LDA (CP2K, unrelaxed, minimal basis) gives the S-substituted (202̄1) grain boundary of Ru (large-volume site) a specific GB resistivity γ of 0.4468 fΩ m².

r²SCAN (our DFT code, on a learned potential's structure) gives a Σ5(310) grain boundary in Mo with O at interstitial site 1 and C at interstitial site 2 a specific GB resistivity γ of 1.693 fΩ m².

r²SCAN (our DFT code, on a learned potential's structure) gives the Co Σ9(114) grain boundary a specific GB resistivity γ of 0.4979 fΩ m².

LDA (SIESTA, unrelaxed, minimal basis) gives a 2-fold supercell of the Σ5(210) GB in Cu containing S at interstitial position 1 a specific GB resistivity γ of 0.6727 fΩ m².

r²SCAN (our DFT code, on a learned potential's structure, lead ang: 30, transmission mesh ang: 180) predicts that a (10-12) grain boundary in Ru with C in hole 2 and O for its tight atom has a specific GB resistivity γ of 0.6346 fΩ m².

r²SCAN (our DFT code, on a learned potential's structure) gives a Σ5(310) grain boundary in W with C at interstitial site 1 and H at interstitial site 2 a specific GB resistivity γ of 2.063 fΩ m².

r²SCAN (CP2K, on a learned potential's structure) gives configuration 2 of the molybdenum Σ3(111) CSL boundary a specific GB resistivity γ of 0.899 fΩ m².

LDA (SIESTA, unrelaxed, basis: double-ζ polarised, transmission mesh ang: 130) gives the S-doped Mo Σ13(510) boundary (dopant on the loose substitutional site) a specific GB resistivity γ of 0.7895 fΩ m².